First-principles data

Q: What does TASK give for NbVO5 (P4/nmm)?
A: The computed bandgap is 2.43 eV.

Q: What does HSE12s give for ordered Hg0.5Zn0.5S0.5Se0.5 (Cm, #8)?
A: The computed bandgap is 1.26 eV.

Q: What does DFT-r2SCAN give for Ba2CuAgSb2 (P-6m2, #187) (+1% uniaxial strain along [11-20]) (remark: doubtful: the gap is so narrow that the bands may be crossed or inverted)?
A: The computed bandgap is 0.14 eV.

Q: What does DFT-HSE06 give for beta-WSi2 (-1% uniaxial strain along [0001])?
A: The computed bandgap is 0.42 eV.
In the lab, WSi2 (hexagonal, P6222) shows a band gap of 0.4 eV (film, thermal gap from intrinsic region above 800 K, metastable phase, sheet resistivity vs temperature).

Task: estimate the r²SCAN+D4 result for C14H8S6 (P21/c, #14).
Answer: computed bandgap 1.18 eV

Task: estimate the DFT-r2SCAN result for Mn4Ir2Co (R-3m).
Answer: computed bandgap 0.00 eV

Task: estimate the DFT-r2SCAN result for AuCu2Al3 (P4/mmm, #123).
Answer: computed bandgap 0.00 eV

Task: estimate the DFT (LDA) result for SnSeTe (P1) (on the lattice of GeSeTe).
Answer: computed bandgap 0.00 eV

Task: estimate the GAM result for In4NSb3 (R3m, #160) (at 3 GPa).
Answer: computed bandgap 0.00 eV

Task: estimate the vdW-DF2 result for cubic KTaO3.
Answer: computed bandgap 2.12 eV
Experimentally, it has a band gap of 3.6 eV (n-type).

Q: What does EV93 give for ScSb3Se6 (R-3m, #166) (+0.5% biaxial strain in the (0001) plane)?
A: The computed bandgap is 0.19 eV.

Task: estimate the DFT-PBEsol result for Zr6PtAl2 (P-62m, #189).
Answer: computed bandgap 0.00 eV

Task: estimate the HISS result for YRu2Cd3 (P6/mmm) (at 5 GPa).
Answer: computed bandgap 0.00 eV

Task: estimate the DFT-HSE06 result for Rh6CoNiAl8 (I4/mmm, #139) (+3% biaxial strain in the (001) plane, other dimensions held).
Answer: computed bandgap 0.00 eV

Q: What does DFT-HSE06 give for TiNiAl4 (P-1)?
A: The computed bandgap is 0.00 eV.

Task: estimate the optPBE-vdW result for BaSmPt4 (F-43m, #216).
Answer: computed bandgap 0.00 eV